DFT results

[one-shot HSE06 on r2SCAN+rVV10 orbitals and geometries] vacuum-separated ZrO2 (110) slab containing 8 cation planes and constructed from the non-centrosymmetric orthorhombic structure (space group Pca2_1), polar axis along c, each face with 1 extra O in peroxide form per 37 Å² surface cell (remark: not checked against measurements): surface energy (mean of both faces, relative to the crystal and free O2 at 0 K) = 1.60 J m⁻², E_rel w.r.t. monoclinic P21/c bulk and O2(g) at 0 K = 526.6 meV per cation, total energy of the corresponding bulk phase relative to the bulk m-phase (P21/c) = 62.4 meV per cation, oxygen adsorption energy E_ads per adatom in the peroxo configuration, with respect to the clean film and O2 (exothermic if negative) = 0.161 eV, change in ionization potential relative to the bare film (from the bulk VBM, averaged over both surfaces) = 0.53 eV
[PBEsol on r2SCAN+rVV10 geometries] vacuum-separated HfO2 (111) slab containing 5 cation planes and constructed from the non-centrosymmetric orthorhombic structure (space group Pca2_1), P ∥ c, NH2⁻(ads) on the P+ face and H⁺(ads) on the P− face, 1 of each per 45 Å² cell (remark: not checked against measurements): surface energy (mean of both faces, relative to the crystal and free NH3 at 0 K) = 1.07 J m⁻², E_rel w.r.t. monoclinic P21/c bulk and NH3(g) at 0 K = 360.1 meV per cation, total energy of the corresponding bulk phase relative to the bulk m-phase (P21/c) = 60.0 meV per cation, reaction energy relative to the bare film per pair of charges added to the surfaces, with uptake of NH3 (negative if favorable) = -1.971 eV